Calculated properties

Ti₃Co₃Al₂ [R32], constrained to the Mo₃Co₃Al₂ lattice
functional: GGA-PBEsol
N(E) within ~0.2 eV of EF: 0.951 states/eV per atom

Ta₄ZnPbC₂ [P-6m2]
functional: r2SCAN meta-GGA
N(E) within ~0.2 eV of EF: 0.469 states/eV per atom

Zr₂MnIr₂RuAl₂ [P-4m2]
functional: HSE03
N(E) within ~0.2 eV of EF: 0.326 states/eV per atom
spin polarization near the Fermi level: -30.18 %
maximum spin magnetic moment on a single atom: 4.366 μB

Ru₂PtAgAl₆ [Amm2]
functional: AM05
N(E) within ~0.2 eV of EF: 0.156 states/eV per atom

BaCuSeO₆ [P312]
functional: PBEsol+SOC
N(E) within ~0.2 eV of EF: 0.569 states/eV per atom

Zr₃CrAl₂C₂ [P3m1]
functional: r2SCAN meta-GGA
N(E) within ~0.2 eV of EF: 0.336 states/eV per atom
spin polarization near the Fermi level: 13.15 %
maximum spin magnetic moment on a single atom: 2.425 μB

MoGaO₄ [Cmmm]
functional: BEEF-vdW
N(E) within ~0.2 eV of EF: 0.241 states/eV per atom

MoNiAg2Al6 [Amm2], at 6 GPa
functional: GGA-PBEsol
N(E) within ~0.2 eV of EF: 0.323 states/eV per atom

W2ReS3Se3 [Cm]
functional: SOGGA
N(E) within ~0.2 eV of EF: 0.500 states/eV per atom

V₅AuC₂ [Immm]
functional: HSE06 hybrid DFT
N(E) within ~0.2 eV of EF: 0.362 states/eV per atom

TiVN₂ [R-3m]
functional: optPBE-vdW
N(E) within ~0.2 eV of EF: 0.579 states/eV per atom
mean carrier speed at the Fermi energy: 4.399 10⁵ m/s

TiCoCuIr [F-43m]
functional: r2SCAN meta-GGA
remark: doubtful
N(E) within ~0.2 eV of EF: 1.121 states/eV per atom
mean carrier speed at the Fermi energy: 2.429 10⁵ m/s
spin polarization near the Fermi level: -11.14 %
maximum spin magnetic moment on a single atom: 1.893 μB